First-principles data

We ran rev-vdW-DF2 on Po$_3$TeY$_4$ [Pm$\bar{3}$m, No. 221] and found that its average volume per atom is 31.0 Å³/atom.

We ran GGA-PBEsol on CNb$_3$ [Pmmn, No. 59] and found that its average volume per atom is 14.9 Å³/atom.

We ran HSE on In$_2$NbO$_8$V [I$\bar{4}$, No. 82] and found that its average volume per atom is 11.2 Å³/atom.

When Fe4Pt3Co [P-1] is calculated with r²SCAN, the average volume per atom is 13.4 Å³/atom.

When ScInZnSe3 [Cmcm] is calculated with HSE, the average volume per atom is 25.2 Å³/atom.

We ran r2SCAN+D3(BJ) on I$_4$InLiO$_{12}$ [P$\bar{1}$, No. 2] and found that its average volume per atom is 14.9 Å³/atom.

We ran MACE-MPA-0+D3(BJ) (machine-learned potential) on Al$_2$Ga$_3$NP$_4$ [C2, No. 5] and found that its average volume per atom is 17.9 Å³/atom.

When AlInRh$_4$Sc$_2$ [P4/mmm, No. 123] is calculated with PET-OMAD-S (machine-learned potential), the average volume per atom is 15.3 Å³/atom.

When Ag$_2$CuInSe$_4$Ti [P$\bar{4}$2m, No. 111] is calculated with MACE-MPA-0 (machine-learned potential), the average volume per atom is 28.0 Å³/atom.

We ran PET-MAD-S 1.6 (machine-learned potential) on Nb2Rh2AsP [P21/m] and found that its average volume per atom is 14.9 Å³/atom.

We ran r2SCAN+rVV10 on KHBr2 [P63/mmc] and found that its average volume per atom is 35.1 Å³/atom.

When InNbZr$_2$ [P4/mmm, No. 123] is calculated with GGA-PBEsol, the average volume per atom is 20.6 Å³/atom.

When As$_4$SeTe$_3$Ti$_2$Zr$_2$ [C2, No. 5] is calculated with PET-OMAD-S (machine-learned potential), the average volume per atom is 20.5 Å³/atom.

We ran rigid-ion Morse (force field) on ZrSnGe2Si4O16 [Cm] and found that its average volume per atom is 9.7 Å³/atom.

When CGePbSi$_7$ [Pm, No. 6] is calculated with r²SCAN, the average volume per atom is 20.0 Å³/atom.

We ran r²SCAN on BrSbSr$_2$ [I4$_1$/amd, No. 141] and found that its average volume per atom is 36.6 Å³/atom.

When In$_4$O$_9$Sr$_3$ [R32, No. 155] is calculated with GGA-PBEsol, the average volume per atom is 14.6 Å³/atom.

We ran PET-MAD-S 1.6 (machine-learned potential) on Ag$_4$InSb$_2$Sn [Pmm2, No. 25] and found that its average volume per atom is 22.6 Å³/atom.

When AgCu$_5$RhTa [P4/mmm, No. 123] is calculated with PET-OMAD-S (machine-learned potential) (remark: doubtful: the cells may differ in a second way, such as a distortion that only some of them made, so their differences needn't come from the stated change), the average volume per atom is 13.1 Å³/atom.

We ran MACE-MPA-0 (machine-learned potential) on Cu$_4$Ni$_4$Ru [I4/mmm, No. 139] and found that its average volume per atom is 11.8 Å³/atom.

When AlIn$_3$P$_4$ [Cmce, No. 64] is calculated with r²SCAN, the average volume per atom is 20.0 Å³/atom.

When Ti5NiGa4 [P4/mmm] is calculated with r²SCAN, the average volume per atom is 15.0 Å³/atom.

We ran r²SCAN on CdMg$_3$S$_3$Se$_2$Zn [Cm, No. 8] and found that its average volume per atom is 23.9 Å³/atom.

We ran r²SCAN on CrMnTa$_2$V$_2$ [P4mm, No. 99] and found that its average volume per atom is 14.0 Å³/atom.